Calculated properties

r²SCAN+rVV10 run on noncentrosymmetric orthorhombic Pca2₁ polymorph of HfO2, (111) film at +2% biaxial strain, uniform polarization reversal with the polar and spacer layers swapping roles finished: mean travel of the anions relative to the cations = 0.532 Å, effective charge of an anion over its travel = -1.93 e
r²SCAN+rVV10 run on Hf0.5Zr0.5O2:Y (Pca2₁, 6.25% cation-site substitution, 1.56% of O sites vacant for charge balance), (001) film at +2% biaxial strain, one quasi-random Hf15Zr15Y2O63 cell, uniform polarization reversal with oxygen crossing the cation planes, through Pbcm finished: mean travel of the anions relative to the cations = 0.734 Å, effective charge of an anion over its travel = -2.08 e
r²SCAN+rVV10 run on Hf0.5Zr0.5O2:Sr (Pca2₁, 3.12% cation-site substitution, 1.56% of O sites vacant for charge balance), stress-free, one quasi-random Zr16Hf15SrO63 cell, uniform polarization reversal with the polar and spacer layers swapping roles finished: mean travel of the anions relative to the cations = 0.534 Å, effective charge of an anion over its travel = -1.96 e
r²SCAN+rVV10 run on V/N co-substituted polar orthorhombic HfO2, V at 12.5% of the cation sublattice and N at 6.25% of the anion sublattice, stress-free, one quasi-random Hf28V4O60N4 cell, uniform polarization reversal through the tetragonal structure (remark: the tetragonal structure is distorted) finished: mean travel of the anions relative to the cations = 0.430 Å, effective charge of an anion over its travel = -1.89 e